{"compound": "CF3CO adsorbed on Rh(111) precovered with 4.0 CO per nm²", "system": "1.01 nm² cell", "method": "rev-vdW-DF2", "shortest bond from adsorbate O to surface Rh [Å]": 2.06, "shortest bond from adsorbate C to surface Rh [Å]": 2.08, "O-C bond length within the adsorbate [Å]": 1.30, "C-C bond length within the adsorbate [Å]": 1.55, "longest C-F bond length within the adsorbate [Å]": 1.37}